compound & symmetry & system & theory & remark & result \\
\hline
ordered In$_{0.125}$Ga$_{0.875}$As & F-43m & Mg at the Ga position, site 4b at 0.5 0.5 0.5, in the growth that favours it most & r2SCAN with HSE06 band edges & - & formation energy (charge 0, Fermi level at VBM) 0.83 eV; formation energy (charge -1, Fermi level at VBM) 0.86 eV \\
Be$_{2}$N$_{2}$Sr & I4/mcm & interstitial Be, in the growth that favours it most & r2SCAN with HSE06 band edges & further charges may be stable & formation energy (charge +2, Fermi level at VBM) -2.48 eV; formation energy (charge +1, Fermi level at VBM) 0.08 eV \\
ordered Mg$_{0.25}$Cd$_{0.5}$Zn$_{0.25}$Te & I-4 & Te vacancy defect, in the growth that favours it most & r2SCAN+rVV10 with HSE06 band edges & - & formation energy (charge +2, Fermi level at VBM) 0.17 eV; formation energy (charge +1, Fermi level at VBM) 1.43 eV; formation energy (charge 0, Fermi level at VBM) 1.83 eV; formation energy (charge -1, Fermi level at VBM) 3.88 eV; formation energy (charge -2, Fermi level at VBM) 5.68 eV \\
α-trilithium hexafluoroaluminate & - & interstitial Al, in the growth that favours it most & r2SCAN with HSE06 band edges & further charges may be stable & formation energy (charge -3, Fermi level at VBM) 34.86 eV \\